First-principles data

PBE+rVV10L run on Sn2GeTe3 (P-3m1) finished: theoretical band gap E_g = 0.00 eV
DFT (LDA) run on V5CN4 (R-3m, rhombohedral), under 3 GPa pressure finished: density of electronic states g(E) within roughly 0.2 eV on either side of the Fermi level = 0.726 states/eV per atom
vdW-DF-cx run on ZnNi4Zr (F-43m, cubic) finished: density of electronic states g(E) within roughly 0.2 eV on either side of the Fermi level = 0.619 states/eV per atom
PET-OMat-S (machine-learned potential) run on Ga2Al2Ni7 (P-6m2, hexagonal), (0001) in-plane biaxial strain of -1% finished: energy difference ΔE with respect to the unstrained lattice = 2.883 meV/atom, average in-plane normal stress (+ tensile, − compressive) = -3.796 GPa